Calculated properties

Q: What does r2SCAN+rVV10 give for an Al atom (in AlCl2; bonded to 2 Cl, and to 2 N and Ga of the surface) of reacted AlCl3 (split into AlCl2 (on Ga and N) and Cl (on Ga)) on bare GaN(10$\bar{1}$0) surface (surface coverage 1.01 nm⁻²) (remark: other products may be lower)?
A: The shortest bond length Al-Cl is 2.14 Å, the longest bond length Al-Cl is 2.24 Å, the shortest bond length Al-N (to the surface) is 1.90 Å, the longest bond length Al-N (to the surface) is 1.93 Å, the bond length Al-Ga (to the surface) is 2.50 Å and the height above the adsorbate-free surface's top heavy atom is 1.3 Å.